Formula  Symmetry  Case  Functional  Remark  Result  measured
AgYScAl  F-43m  -  r²SCAN  -  DOS near EF (about ±0.2 eV) 0.650 states/eV per atom; mean Fermi speed 3.383 10⁵ m/s; polarization-averaged intraband plasma energy 3.189 eV; ⟨ρλ⟩ (orientational average) 19.57 10⁻¹⁶ Ω m²  -
Zr2CuAl2  #127  on the lattice of Zr2AuAl2  AM05  -  DOS near EF (about ±0.2 eV) 0.490 states/eV per atom  -
GaO  #216  -  HSE  -  DOS near EF (about ±0.2 eV) 0.292 states/eV per atom; mean Fermi speed 7.665 10⁵ m/s  -
ordered NbAs0.25P0.75  #5  +1.5% biaxial strain in the (001) plane  mBEEF  -  DOS near EF (about ±0.2 eV) 0.124 states/eV per atom  -
LaNiGa3  I4mm  -  GGA-PBEsol  -  DOS near EF (about ±0.2 eV) 0.499 states/eV per atom; polarization-averaged intraband plasma energy 4.647 eV; basal-plane Drude plasma energy ħω_p 4.782 eV; c-axis Drude plasma frequency 4.365 eV; ⟨ρλ⟩ (orientational average) 13.20 10⁻¹⁶ Ω m²; basal-plane ρλ 12.52 10⁻¹⁶ Ω m²  -
PbSTe  #186  -  rVV10  doubtful  DOS near EF (about ±0.2 eV) 0.929 states/eV per atom  -
Mg2CuAl  Amm2  -  rev-vdW-DF2  -  DOS near EF (about ±0.2 eV) 0.328 states/eV per atom; mean Fermi speed 8.834 10⁵ m/s  -
TiMoSi2  #31  -  TM  doubtful: the average over energy may be far from the value at the Fermi level itself, and can even change the other way  DOS near EF (about ±0.2 eV) 0.499 states/eV per atom  -
Ag2AsS3  Imm2  -4.5% biaxial strain in the (100) plane, other dimensions held  TM  doubtful: it relaxed to a cell whose proportions differ from the given one's by over 8%  DOS near EF (about ±0.2 eV) 0.552 states/eV per atom; strain energy 31.04 meV atom⁻¹; average in-plane stress (tensile positive) -5.516 GPa  -
1T-TaTe2  #164  -  r²SCAN  -  DOS near EF (about ±0.2 eV) 0.580 states/eV per atom; mean Fermi speed 5.151 10⁵ m/s  -
MgCoGe  P4/nmm  +0.75% biaxial strain in the (001) plane  r2SCAN+rVV10  -  DOS near EF (about ±0.2 eV) 0.510 states/eV per atom; strain energy 1.191 meV atom⁻¹; average in-plane stress (tensile positive) 1.505 GPa  -
TaGe  #62  -  HSE  -  DOS near EF (about ±0.2 eV) 0.524 states/eV per atom  -
In3Se2S2  #12  -4.5% biaxial strain in the (001) plane, other dimensions held  SG4  -  DOS near EF (about ±0.2 eV) 0.177 states/eV per atom  -
SnGeSe4  Cmmm  -  HSE  -  DOS near EF (about ±0.2 eV) 0.110 states/eV per atom  -
Ge2SeTe  I-42d  -  MGGAC  -  DOS near EF (about ±0.2 eV) 0.412 states/eV per atom  -
VTa2NbC4  #47  -  HISS  -  DOS near EF (about ±0.2 eV) 0.310 states/eV per atom  -
Y2Ni2Te  P-6m2  -  r2SCAN+rVV10  -  DOS near EF (about ±0.2 eV) 1.094 states/eV per atom  -
hexagonal FeGe  -  +3% biaxial strain in the (10-10) plane, other dimensions held  GGA-PBEsol  -  DOS near EF (about ±0.2 eV) 0.822 states/eV per atom; spin polarisation in the vicinity of the Fermi level -47.20 %; largest on-site spin moment 1.585 μ_B; strain energy 26.64 meV atom⁻¹; average in-plane stress (tensile positive) 9.699 GPa  unstrained FeGe (hexagonal, P6/mmm): ordered moment = 1.7 μB (for Fe, neutron diffraction)
Hg4Ag3  #139  -  HISS  -  DOS near EF (about ±0.2 eV) 0.222 states/eV per atom  -
Ti2NP  R3m  on the lattice of Ti2NAs  r²SCAN  -  DOS near EF (about ±0.2 eV) 0.149 states/eV per atom; polarization-averaged intraband plasma energy 1.854 eV; basal-plane Drude plasma energy ħω_p 1.894 eV; c-axis Drude plasma frequency 1.772 eV; ⟨ρλ⟩ (orientational average) 56.05 10⁻¹⁶ Ω m²; basal-plane ρλ 54.24 10⁻¹⁶ Ω m²  -
TiWCN  #109  -  vdW-DF2  -  DOS near EF (about ±0.2 eV) 0.585 states/eV per atom  -
SrCa2Ag  P4mm  -  DFT-LDA  -  DOS near EF (about ±0.2 eV) 0.922 states/eV per atom; mean Fermi speed 3.286 10⁵ m/s  -
L11 PdPt  #166  -  r²SCAN  -  DOS near EF (about ±0.2 eV) 1.803 states/eV per atom; mean Fermi speed 3.519 10⁵ m/s; polarization-averaged intraband plasma energy 7.657 eV; basal-plane Drude plasma energy ħω_p 7.911 eV; c-axis Drude plasma frequency 7.121 eV; ⟨ρλ⟩ (orientational average) 4.520 10⁻¹⁶ Ω m²  -
Nb3MoRu2  #65  -  MS0  -  DOS near EF (about ±0.2 eV) 0.674 states/eV per atom  -
SbBN2  #115  -  optB88-vdW  doubtful: it relaxed to a cell whose proportions differ from the given one's by over 8%  DOS near EF (about ±0.2 eV) 0.556 states/eV per atom; mean Fermi speed 3.818 10⁵ m/s  -
ScPt2Ga  #123  -  HSE12  -  DOS near EF (about ±0.2 eV) 0.243 states/eV per atom; mean Fermi speed 9.283 10⁵ m/s; Hill shear modulus 60.48 GPa; Hill Young's modulus EH 162.2 GPa; second-order elastic constant C11 222.2 GPa; second-order elastic constant C12 169.6 GPa  -
NbO  #221  +1% uniaxial strain along [111]  OFR2  -  DOS near EF (about ±0.2 eV) 0.364 states/eV per atom; strain energy 1.064 meV atom⁻¹; σ (uniaxial, tension positive) 2.952 GPa  -
AgSn2  #12  -  LDA (VWN)  -  DOS near EF (about ±0.2 eV) 0.402 states/eV per atom  -
Sc2RuIn  #123  -  WC  -  DOS near EF (about ±0.2 eV) 0.358 states/eV per atom  -
V2GaC  #160  -  OFR2  -  DOS near EF (about ±0.2 eV) 0.539 states/eV per atom; mean Fermi speed 3.177 10⁵ m/s  -
TiCuAl4  Amm2  -  GGA-PBEsol  -  DOS near EF (about ±0.2 eV) 0.341 states/eV per atom; Hill shear modulus 73.74 GPa; Hill Young's modulus EH 181.8 GPa; polarization-averaged intraband plasma energy 3.929 eV; ⟨ρλ⟩ (orientational average) 18.16 10⁻¹⁶ Ω m²; Poisson's ratio (Voigt–Reuss–Hill average) 0.233  -
TiV2Mo  #225  on the lattice of TiNb2Mo  LDA+SOC  -  DOS near EF (about ±0.2 eV) 2.133 states/eV per atom; largest on-site spin moment 0.001 μ_B  -